First-principles data

| Formula | Space group | System | Theory | Remark | Distance between the W-W neighbours that the load stretches most (at 28% shear strain) [Å] |
|---|---|---|---|---|---|
| tungsten (W) | Pm-3n | A15-type structure, fully relaxed shear deformation in the (001)[110] system | r²SCAN | past the first instability in r2SCAN | 3.117 |